Simulation summary

When CsRbTl₂Hg₂S₄ (#3) (+1% biaxial strain in the (001) plane) is calculated with r2SCAN+D4, the calculated lowest direct bandgap is 1.809 eV. When Ba₂Pt₂ZnCd (#12) is calculated with DFT-r2SCAN, the mean interatomic distance between zinc and its 3 nearest neighbouring atoms is 2.549 angstrom and the mean interatomic distance between cadmium and its 3 nearest neighbouring atoms is 2.755 angstrom. We ran DFT-r2SCAN on Na2Al2P2S (C2/m) (remark: doubtful) and found that its average electron effective mass is 0.54 mₑ. When Ni₃Sn₂Pb (#155) is calculated with N12, the ΔEf is -0.2 eV atom⁻¹. We ran DFT-r2SCAN on Li2PtO2 (Immm) and found that its theoretical density is 7.664 g/cm3, its average distance from each atom to its closest neighbor is 1.955 angstrom, its a-axis lattice constant is 3.071 angstrom, its unit-cell parameter b is 3.791 angstrom, its c is 8.968 angstrom and its avg. NN distance at the Pt site (4 neighbors) is 2.047 angstrom. We ran DFT (LDA) on Ca₃GaO (#221) (+1.6% biaxial strain in the (001) plane, other dimensions held) (remark: without LO-TO splitting) and found that its highest phonon wavenumber at q = 0 (without LO–TO splitting) is 333 1/cm. We ran DFT-r2SCAN on BaVSbO₆ (#149) and found that its average ε∞ is 4.310 and its orientationally averaged refractive index in the long-wavelength limit is 2.076. We ran MACE-MPA-0 (machine-learned potential) on KBa₂PO (#123) and found that its mean atomic volume is 29 Å³ per atom. When Rh₃PtAl₄ (#47) (at 1.5 GPa) is calculated with DFT-HSE06, the mean atomic volume is 13 Å³ per atom. When Ta₅Ru (#12) (+3% uniaxial strain along [010], other dimensions held) is calculated with DFT-PBEsol, the lowest ω_opt(Γ) (< 0 if imaginary) is 115.4 1/cm. We ran DFT-r2SCAN on TiTaZnC (R3m) and found that its theoretical density is 9.078 g/cm3, its average distance from each atom to its closest neighbor is 2.307 angstrom, its a-axis lattice constant is 3.079 angstrom, its c is 20.47 angstrom and its avg. NN distance at the Zn site (13 neighbors) is 2.997 angstrom. We ran DFT-HSE06 on MgLiCuSnS₄ (#82) (+1% biaxial strain in the (001) plane) and found that its calculated bandgap energy is 2.3 eV. When InSi₅ (#123) is calculated with BEEF-vdW, the mean atomic volume is 17 Å³ per atom. We ran DFT-HSE06 on Rb₂AgZrOF₅ (#107) and found that its ΔEf is -2.9 eV atom⁻¹. We ran DFT-r2SCAN on TiW₂C₂ (#71) (on the lattice of TiNb2C2) and found that its calculated bandgap energy is 0.0 eV. We ran DFT-r2SCAN on BeCd₃STe₃ (#160) and found that its lowest ω_opt(Γ) (< 0 if imaginary) is 25.37 1/cm. We ran PET-OMat-S (machine-learned potential) on VRuCo2 (P4/mmm) (remark: without LO-TO splitting) and found that its highest phonon wavenumber at q = 0 (without LO–TO splitting) is 241 1/cm. When ScNaTe₂ (#160) is calculated with B1WC, the calculated lowest direct bandgap is 2.155 eV. We ran GLLB-SC on Pb₃ZnSTe₂Se (#6) (-1.2% uniaxial strain along [001]) and found that its calculated bandgap energy is 1.5 eV. When In₂C (#194) is calculated with DFT-HSE06, the mean atomic volume is 19 Å³ per atom. We ran MACE-MPA-0+D3(BJ) (machine-learned potential) on H₂InBr₅ (#1) and found that its highest zone-center phonon frequency of the computed cell is 2250 1/cm. When ordered Si₀.₅Ge₀.₅O₂ (#1) is calculated with DFT-r2SCAN, the d_max from Ge to its first coordination shell is 1.744 angstrom. When Ba₃P₂S₈ (#166) is calculated with DFT-r2SCAN, the theoretical density is 3.645 g/cm3, the average distance from each atom to its closest neighbor is 2.296 angstrom, the a-axis lattice constant is 6.626 angstrom, the c is 26.25 angstrom and the first-shell ⟨d⟩ at the S site is 2.039 angstrom. When Cd3Zn2S4Se (R3m) (-1.5% uniaxial strain along [11-20]) is calculated with MACE-MPA-0 (machine-learned potential), the mean atomic volume is 24 Å³ per atom.